Computed values

[DFT (PBEsol)] trigonal lanthanum lutetium oxide (LaLuO₃) in P3m1, #156: wavenumber of the lowest-lying optical phonon at the Brillouin zone centre (negative if imaginary) = 100.0 cm^-1, mean clamped-ion dielectric constant = 4.604, isotropically averaged refractive index n(λ → ∞) = 2.146, birefringence Δn (ne − no) = -0.033
[DFT (r2SCAN)] trigonal NaLiSe₂ in P3̄m1, #164: D_calc = 3.456 g/cm^3, avg. NN distance rNN = 2.661 Å, unit cell dimension a = 4.440 Å, c lattice constant = 21.15 Å